DFT results

- BaAg2SiTe2S2 (Fmm2): r2SCAN+rVV10 effective mass of electrons 0.34 m0
- C₂₈H₂₈O₂P₂ (P1̄, no. 2): r2SCAN+rVV10 effective mass of electrons 4.40 m0
- Rb₂HgSe (Fm3̄m, no. 225): r2SCAN+rVV10 effective mass of electrons 0.38 m0
- Y2Ag3BiSe6 (C2/m): DFT-r2SCAN effective mass of electrons 0.42 m0
- CrThO₄(IO₃)₂ (P2₁2₁2₁, no. 19): DFT-r2SCAN effective mass of electrons 13.00 m0
- Na₂TlSbS₄ (P4̄2₁c, no. 114): r2SCAN+rVV10 effective mass of electrons 1.60 m0
- Cs₂HgGeS₄ (C2, no. 5): r2SCAN+rVV10 effective mass of electrons 0.54 m0
- GdIrCl₆ (C2, no. 5): r2SCAN+rVV10 effective mass of electrons 3.10 m0